Simulation summary

When undoped Ga0.25Al0.75As (alloy, F-43m) is measured, the band gap is 2.0 eV (300 K, indirect, Schottky barrier photoresponse). We ran PBEsol on a neutral aluminum vacancy (site 1 of 6) in ordered Ga0.25Al0.75As (P3m1) (64-atom supercell) and found that its calculated widest gap near the Fermi level is 0.539 eV and its calculated gap between filled and empty levels is 0.000 eV.